DFT results

PW91 run on Ta2I in C2/m finished: density of states within about 0.2 eV of the Fermi level = 0.918 states/eV per atom, mean Fermi velocity = 3.542 10⁵ m/s
LDA run on Mn5FeSn2 in Amm2, -2.4% biaxial strain in the (010) plane finished: density of states within about 0.2 eV of the Fermi level = 1.013 states/eV per atom, spin polarisation near the Fermi level = 2.18 %, largest spin moment on one atom = 1.924 μB
r²SCAN+rVV10 run on hexagonal MoWP₂I₂ in P6̄m2 finished: density of states within about 0.2 eV of the Fermi level = 0.553 states/eV per atom
GGA-PBE run on monoclinic NiPd₂PtSi₄ in Pm, +1.5% (001) biaxial strain, out-of-plane dimension fixed finished: density of states within about 0.2 eV of the Fermi level = 0.304 states/eV per atom, energy relative to the unstrained cell = 6.736 meV/atom, mean in-plane stress, positive in tension = 4.866 GPa